Calculated properties

* YNiZn3 (No. 11), (001) surface plane, 13.0 Å thick: r2SCAN meta-GGA surface energy 1.3 J/m2
* MgY2Rh3 (No. 164), (10-10) surface plane, 4.0 Å thick: HSE06 hybrid DFT (remark: doubtful: it includes the strain energy of another functional's geometry) surface energy 1.6 J/m2
* Hf2WSi2 (P4/mbm), (100) surface, 13.2 Å film: PET-OMat-S (machine-learned potential) surface energy 2.5 J/m2
* Pb2CdSeTe2 (C2/m), (110) surface, 4.2 Å film: r2SCAN meta-GGA surface energy 0.2 J/m2
* Au5Sn4 (No. 87), (101) surface plane, 11.3 Å thick: HSE06 hybrid DFT (remark: doubtful: it includes the strain energy of another functional's geometry) surface energy 0.4 J/m2
* ordered Zr0.5Ti0.5N (No. 164), (10-10) surface plane, 3.6 Å thick: DFT (PBEsol) surface energy 2.9 J/m2
* HfNbAg (No. 129), (100) surface plane, 8.5 Å thick: DFT-LDA (remark: doubtful: it includes the strain energy of another functional's geometry) surface energy 2.2 J/m2
* Nb5W4 (No. 139), (100) surface plane, 9.7 Å thick: r²SCAN+SOC (remark: doubtful: it includes the strain energy of another functional's geometry) surface energy 3.8 J/m2